{"compound": "monoclinic TaWSe4", "space_group": "C2/m", "method": "PBE+D3(BJ)", "E_form [eV per atom]": -0.67}